Simulation summary

Compound	Symmetry	Theory	Remark	Result
calcium lanthanum gallium phosphide CaLaGaP	Cmcm, no. 63	SCAN	the magnetic order is undecided	maximum local magnetic moment 0.03 Bohr magnetons; magnetic polarization J 0.02 T; absolute value of the spin polarization at E<sub>F</sub> 28 %
nickel indium oxide Ni<sub>2</sub>In<sub>4</sub>O<sub>9</sub>	Cmcm, no. 63	r2SCAN+U	-	maximum local magnetic moment 1.03 Bohr magnetons; magnetic polarization J 0.00 T; E(lowest non-FM order) − E(FM) -18 meV per magnetic atom